Compound	System	Theory	Remark	Result
(2×1)-reconstructed Si(100) carrying one Cl on every dimer atom	etch step (*Si)SiCl3 + Cl(g) → *Si• + SiCl4(g) (Cl• breaking the last Si-Si back bond; once the site has reacted with 2 Cl2), 1.18 nm² supercell	r2SCAN+rVV10	not checked against measurements; includes the strain of a crowded layer; without the halogen atom's spin-orbit coupling	adsorption energy before reaction (negative if bound) -0.38 eV; reaction energy (from the separated reactants to the separated products) -4.49 eV
hydroxylated α-cristobalite SiO2(101) with 4.9 single silanols per nm²	reaction O-SiHCl2* + H2O → O-SiHCl(OH)* + HCl (co-reactant's ligand exchange; following O-H* + SiHCl3 → O-SiHCl2* + HCl; the grafted Si is bonded to one O of the surface), 1.63 nm² supercell	ωB97M-V//r2SCAN+rVV10 with a CCSD(T) cluster correction	not checked against measurements	adsorption energy before reaction (negative if bound) -0.59 eV; reaction energy (from the separated reactants to the separated products) -0.41 eV; reaction energy (from the separated reactants to the adsorbed products, before desorption) -0.67 eV; desorption energy of the gaseous product 0.26 eV